Computed values

Crystal & Space group & Case & Functional & DFT-r2SCAN adsorption energy of atomic fluorine [eV] \\
\hline
GaZr6N4 & Cmcm & (130) surface & r2SCAN & -2.867 \\
ordered Hf1.5Zr0.5Tc & P4/mmm & (103) facet, slab: large & r2SCAN & -3.119 \\
HfNb6Mo2 & C2/m & - & r2SCAN & -2.499 \\
ordered Zr0.5Ti0.5Zn & P4/mmm & (001) facet & r2SCAN & -2.897 \\
ZrIn3 & I4/mmm & (112) surface & r2SCAN & -1.968 \\
Heusler Co2TiSn & Fm-3m & (110) surface, slab: large & r2SCAN & -1.676 \\
HfZr4N & C2/c & (100) facet & r2SCAN & -3.282 \\
HfCoGe & Pnma & (210) facet, slab: large & r2SCAN & -2.102 \\